Calculated properties

| Formula | Space group | Method | Surface energy [J/m²] |
|---|---|---|---|
| (011̄2)-oriented Cs₂LiAs₇ surface | R3m, #160 | r2SCAN+rVV10 | 0.19 |
| (102̄)-oriented TeSe₂ surface | P2/c, #13 | r2SCAN | 0.10 |